Calculated properties

monoclinic Ag5Br4F2 [#12] by r2SCAN+rVV10 => nearest neighbours (Ag–F) 2.16 Å, nearest neighbours (Ag–Br) 2.64 Å
rhombohedral CuRb4CsSb2 [#166] by r2SCAN+rVV10 => nearest neighbours (Cu–Sb) 2.47 Å, nearest neighbours (Rb–Cu) 3.64 Å, nearest neighbours (Rb–Sb) 3.67 Å, nearest neighbours (Cs–Rb) 3.84 Å
RhTiRuO6 [P-31c] by DFT (r2SCAN) => nearest neighbours (Ru–O) 1.95 Å, nearest neighbours (Ti–O) 1.95 Å, nearest neighbours (Rh–O) 2.02 Å
Li3Al3SiO8 [R-3m] by DFT (r2SCAN) => nearest neighbours (Si–O) 1.80 Å, nearest neighbours (Al–O) 1.88 Å, nearest neighbours (Li–O) 2.09 Å
orthorhombic In3Y2 [#64] by DFT (r2SCAN) => nearest neighbours (In–In) 2.86 Å, nearest neighbours (Y–In) 3.15 Å
Gd16Ir4In4O [F-43m] by DFT (r2SCAN) => nearest neighbours (Gd–O) 2.52 Å, nearest neighbours (Gd–Ir) 2.83 Å, nearest neighbours (In–In) 3.17 Å
orthorhombic MnTe5 [#65] by r2SCAN+rVV10 => nearest neighbours (Mn–Te) 2.82 Å, nearest neighbours (Te–Te) 3.01 Å
rhombohedral NpLi7O6 [#146] by DFT (r2SCAN) => nearest neighbours (Li–O) 1.86 Å, nearest neighbours (Np–O) 2.13 Å
monoclinic BiAu2BaP [#11] by r2SCAN+rVV10 => nearest neighbours (Au–P) 2.38 Å, nearest neighbours (Au–Bi) 2.80 Å, nearest neighbours (Ba–P) 3.22 Å
orthorhombic Mn5MoV6 [#71] by DFT (r2SCAN) => nearest neighbours (V–Mn) 2.55 Å, nearest neighbours (V–Mo) 2.60 Å
rhombohedral HgTl3Li3Br8 [#166] by r2SCAN+rVV10 => nearest neighbours (Li–Br) 2.76 Å, nearest neighbours (Hg–Br) 2.83 Å, nearest neighbours (Tl–Br) 3.28 Å
hexagonal Ga3Co2Sc [#191] by DFT (r2SCAN) => nearest neighbours (Co–Ga) 2.44 Å, nearest neighbours (Sc–Co) 2.94 Å